Simulation summary

TiTaSiGe (space group Pmmm) was studied in TPSS, where its mean density of states in a window of roughly ±0.2 eV centred on E$_{F}$ equals 0.467 states/eV per atom. Within WC, Co$_{3}$Si$_{2}$ (space group P$\bar{6}$m2) is found to have a mean density of states in a window of roughly ±0.2 eV centred on E$_{F}$ of 0.901 states/eV per atom, an electron spin polarization in an energy window around E$_{F}$ of -28.77 % and a maximum spin magnetic moment on a single atom of 0.614 μ_B. MnP-type chromium monophosphide (space group Pnma) (+0.75% equibiaxial strain in (001)) was studied in DFT (PBEsol), where its mean density of states in a window of roughly ±0.2 eV centred on E$_{F}$ equals 0.818 states/eV per atom, its strain energy E$_{s}$ equals 1.544 meV atom⁻¹ and its mean in-plane stress σ$_{∥}$ (positive = tensile) equals 2.977 GPa. Within LDA (VWN), ZrTl (space group P4/nmm) (same cell size and shape as ZrAg) is found to have a mean density of states in a window of roughly ±0.2 eV centred on E$_{F}$ of 1.109 states/eV per atom and a mean carrier speed at the Fermi energy of 3.028 10⁵ m/s.